DFT results

| Formula | Space group | Case | Theory | Remark | Result |
|---|---|---|---|---|---|
| Pd₈In₂Bi | P4/mmm, tetragonal | neutral indium interstitial, 33-atom cell | r2SCAN | - | near-Fermi-level density of states (DOS, window half-width ≈ 0.4 eV) 0.332 states/eV per atom |
| L12 MnPt₃ | - | iridium-on-platinum substitution, 16.7% Ir | PBEsol | - | near-Fermi-level density of states (DOS, window half-width ≈ 0.4 eV) 0.869 states/eV per atom; spin polarization ratio near the Fermi energy 42.36 %; cell spin magnetic moment 7.739 μ_B; maximum spin magnetic moment on a single atom 3.598 μ_B |
| BaInP | P4/nmm, tetragonal | neutral barium monovacancy, 24-atom cell | OFR2 | - | near-Fermi-level density of states (DOS, window half-width ≈ 0.4 eV) 0.490 states/eV per atom |
| Zr₂TiVTe₈ | C2/m, monoclinic | - | rev-vdW-DF2 | - | near-Fermi-level density of states (DOS, window half-width ≈ 0.4 eV) 0.524 states/eV per atom; spin polarization ratio near the Fermi energy 31.25 %; maximum spin magnetic moment on a single atom 1.400 μ_B |
| Ti19MnGe14 | P312 | - | HSEsol | - | near-Fermi-level density of states (DOS, window half-width ≈ 0.4 eV) 0.447 states/eV per atom; spin polarization ratio near the Fermi energy 2.25 %; maximum spin magnetic moment on a single atom 3.899 μ_B |
| Sr₂LaRh₄Sb₃ | P-4m2, tetragonal | - | HSE06 | - | near-Fermi-level density of states (DOS, window half-width ≈ 0.4 eV) 0.486 states/eV per atom |
| BaGe₃ | I4/mmm, tetragonal | - | HSEsol | - | near-Fermi-level density of states (DOS, window half-width ≈ 0.4 eV) 0.330 states/eV per atom |
| Ti₂NbTa₂C₅ | R-3m, rhombohedral | neutral titanium monovacancy, 40-atom cell | HSE06 | - | near-Fermi-level density of states (DOS, window half-width ≈ 0.4 eV) 0.209 states/eV per atom |
| NiCu₆Ge | Amm2, orthorhombic | - | r2SCAN | - | near-Fermi-level density of states (DOS, window half-width ≈ 0.4 eV) 0.383 states/eV per atom |
| La₂Au₇Al₃ | P2/m, monoclinic | - | PBEsol | - | near-Fermi-level density of states (DOS, window half-width ≈ 0.4 eV) 0.465 states/eV per atom |
| CuAl2-type AgIn₂ | - | yttrium-on-indium substitution, 1 in 16 | r2SCAN | - | near-Fermi-level density of states (DOS, window half-width ≈ 0.4 eV) 0.369 states/eV per atom |
| SrPt₂Si | P3₂12, trigonal | - | LDA | - | near-Fermi-level density of states (DOS, window half-width ≈ 0.4 eV) 0.380 states/eV per atom |
| UPtGa | P-62m, hexagonal | silicon-on-gallium substitution, 16.7% Si | AM05 | - | near-Fermi-level density of states (DOS, window half-width ≈ 0.4 eV) 1.861 states/eV per atom; spin polarization ratio near the Fermi energy 67.58 %; cell spin magnetic moment 12.45 μ_B; maximum spin magnetic moment on a single atom 1.958 μ_B |
| Ti₂Pt₃Pd₃ | P6₃/mmc, hexagonal | neutral palladium-on-titanium antisite defect (site 1 of 2), 48-atom cell | BEEF-vdW | - | near-Fermi-level density of states (DOS, window half-width ≈ 0.4 eV) 0.530 states/eV per atom |
| Hf₄NbS₁₀ | C2/m, monoclinic | - | r²SCAN+D3(BJ) | - | near-Fermi-level density of states (DOS, window half-width ≈ 0.4 eV) 0.264 states/eV per atom |
| NbTi3O8 | Pmm2 | neutral Nb-on-Ti antisite (site 3 of 3), 24-atom cell | HSE06 | - | near-Fermi-level density of states (DOS, window half-width ≈ 0.4 eV) 0.289 states/eV per atom |
| CaPd₇ | Fm-3m, cubic | neutral palladium monovacancy (next to 2 Ca and 10 Pd), 32-atom cell | r2SCAN | - | near-Fermi-level density of states (DOS, window half-width ≈ 0.4 eV) 1.091 states/eV per atom |
| La3AlO | Pm-3m | neutral La vacancy, 40-atom cell | OFR2 | - | near-Fermi-level density of states (DOS, window half-width ≈ 0.4 eV) 0.675 states/eV per atom |
| Nb5CrCN5 | Pm | Ta substituting for Nb (site 2 of 5), 1 in 10 | HSE06 | not the ground state | near-Fermi-level density of states (DOS, window half-width ≈ 0.4 eV) 0.297 states/eV per atom; spin polarization ratio near the Fermi energy 5.06 %; cell spin magnetic moment 6.081 μ_B; maximum spin magnetic moment on a single atom 2.864 μ_B |
| Ba₅Bi₃ | P6₃/mcm, hexagonal | potassium-on-barium substitution (14-fold site), 1 in 20 | r²SCAN+D3(BJ)-ATM | - | near-Fermi-level density of states (DOS, window half-width ≈ 0.4 eV) 0.361 states/eV per atom |
| La2ScPt4Ga3 | P-4m2 | - | HISS | - | near-Fermi-level density of states (DOS, window half-width ≈ 0.4 eV) 0.501 states/eV per atom |
| Ge₅Si₂C₉ | Pm, monoclinic | neutral carbon monovacancy (site 8 of 9), 32-atom cell | r2SCAN | - | near-Fermi-level density of states (DOS, window half-width ≈ 0.4 eV) 0.181 states/eV per atom |
| Sr₄Sb₃ | I-43d, cubic | - | HSEsol+SOC | - | near-Fermi-level density of states (DOS, window half-width ≈ 0.4 eV) 0.615 states/eV per atom |
| TiPd₂Zn₃ | P4mm, tetragonal | - | HISS | - | near-Fermi-level density of states (DOS, window half-width ≈ 0.4 eV) 0.306 states/eV per atom; spin polarization ratio near the Fermi energy 10.38 %; maximum spin magnetic moment on a single atom 0.974 μ_B |
| Sr₂AuIn₃ | Cm, monoclinic | cadmium-on-indium substitution (site 3 of 3), 1 in 12 | PBEsol | - | near-Fermi-level density of states (DOS, window half-width ≈ 0.4 eV) 0.476 states/eV per atom |
| Ti₂Ni | Fd-3m, cubic | lutetium-on-titanium substitution (14-fold site), 1 in 16 | N12 | - | near-Fermi-level density of states (DOS, window half-width ≈ 0.4 eV) 1.547 states/eV per atom |
| Au₅Ag | Amm2, orthorhombic | neutral interstitial boron atom, 36-atom cell | r2SCAN | - | near-Fermi-level density of states (DOS, window half-width ≈ 0.4 eV) 0.269 states/eV per atom |
| Ag3Zn4Al2 | C2/m | neutral Ag vacancy (next to 2 Ag, 4 Al and 6 Zn), 36-atom cell | PBEsol | - | near-Fermi-level density of states (DOS, window half-width ≈ 0.4 eV) 0.323 states/eV per atom |
| PdAg₃ | P6₃/mmc, hexagonal | zinc-on-silver substitution, 1 in 18 | AM05 | - | near-Fermi-level density of states (DOS, window half-width ≈ 0.4 eV) 0.263 states/eV per atom |
| BaPdGa | P2₁3, cubic | - | HSE06 | - | near-Fermi-level density of states (DOS, window half-width ≈ 0.4 eV) 0.567 states/eV per atom |
| MgAuCu₂ | P4/mmm, tetragonal | - | AM05 | - | near-Fermi-level density of states (DOS, window half-width ≈ 0.4 eV) 0.307 states/eV per atom |
| NbP | P21/m | - | PBEsol | - | near-Fermi-level density of states (DOS, window half-width ≈ 0.4 eV) 0.524 states/eV per atom |